Simulation summary

| compound | space group | case | theory | remark | result |
|---|---|---|---|---|---|
| Al5GaN6 | P31m | (10-10) surface, 14.1 Å film | HSE06@PBE | - | theoretical band gap 4.24 eV |
| HfZr | #187 | Sc substituting for Zr, on 1 of 18 sublattice sites | DFT (PBE) | - | lattice constant a 3.220 Å; lattice constant c 5.116 Å; mean distance from the doped site to its 12 nearest neighbours 3.191 Å; change in volume per atom -0.034 % |
| SnPtS2Se2 | P3m1 | - | r²SCAN+D3(BJ) | - | lattice constant a 3.680 Å; lattice constant c 11.49 Å |
| In2GaAlO6 | #146 | neutral In-on-Al antisite, 40-atom host supercell, chemical potentials taken from the elemental phases | MACE-MPA-0 (machine-learned potential) | - | formation energy 4.11 eV |
| PbFCl | #59 | O substituting for F, -2% (100) epitaxial strain, dopant fraction 1/8 | DFT (PBEsol) | - | lattice constant a 3.987 Å; lattice constant b 4.139 Å; lattice constant c 7.050 Å; mean distance from the doped site to its 4 nearest neighbours 2.393 Å; change in volume per atom -0.426 % |
| PdAg3 | #58 | (1 0 0) face, film thickness 5.0 Å | DFT (PBE) | - | mean distance to the nearest neighbour 2.815 Å; distance between the film's outermost nuclei 3.881 Å; shortest distance between two atoms 2.785 Å |
| cubic perovskite rubidium zinc fluoride | #221 | - | DFT (PBE) | - | highest zone-centre vibration of the computed cell 457.9 cm⁻¹ |
| TaSnSe4 | #12 | 2D form, 1 layer thick | r²SCAN+rVV10 | - | density of states within about 0.2 eV of the Fermi level 0.251 states/eV per atom |
| Zr3Sn3N8 | #166 | - | SCAN | - | hole mass (harmonic mean over directions) 0.449 m_e |
| Hf2Sn2Se3S5 | #8 | - | r²SCAN+D3(BJ)-ATM | doubtful: it includes the strain energy of another functional's geometry | energy of mixing from HfSnS4 and HfSnSe4 in the P3m1 structure -5.598 meV/atom |
| scheelite-type yttrium arsenate | - | (0 0 1) face, film thickness 11.1 Å | DFT (r2SCAN) | - | electron affinity 3.15 eV |
| SrHBr (strontium hydride bromide) | #129 | neutral Br vacancy, calculated in a cell of 24 atoms | DFT (PBE) | - | theoretical widest gap near the Fermi level 2.564 eV; theoretical gap between filled and empty levels 0.326 eV |
| Y3Si2F | P-4m2 | neutral Si vacancy, 24-atom cell | DFT (PBE) | - | density of states within about 0.4 eV of the Fermi level 0.721 states/eV per atom |
| Li6MnCl8 | #225 | - | r²SCAN+rVV10 | - | largest spin moment on one atom 4.420 μB |
| MoS2 (molybdenum disulfide) | - | neutral S vacancy in a sheet, supercell of 36 atoms at an in-plane biaxial strain of -2.4% | RPBE | - | electron affinity 4.46 eV |
| In3GaTe4 | #121 | (1 0 0) face, film thickness 8.2 Å | DFT (PBE) | - | theoretical band gap 0.39 eV |